3C-SiC (F4̄3m, No. 216), Mg_{Si}, 3C polytype, 0 charge state, S = 1, approximately C_3v symmetry by DFT-HSE06 => net spin on all the C atoms 1.85 electrons, net spin on all the Mg atoms 0.10 electrons, net spin on all the Si atoms 0.05 electrons
HfO₂ (Pca2₁, No. 29), La_{Hf}–C_{O}, S = 1/2 center of charge 0 and roughly C1 symmetry, on the O site coordinated by 4 Hf at 2.18 Å on average by PBEsol on HSE06 geometries (remark: the electron may be partly the host's own) => net spin on all the C atoms 0.54 electrons, net spin on all the Hf atoms 0.12 electrons, net spin on all the La atoms 0.02 electrons, net spin on all the O atoms 0.32 electrons
C (Fd-3m), Zn on C's site, charge 0, spin 1, about C2v symmetry by r²SCAN on HSE06 geometries => net spin on all the C atoms 1.76 electrons, net spin on all the Zn atoms 0.24 electrons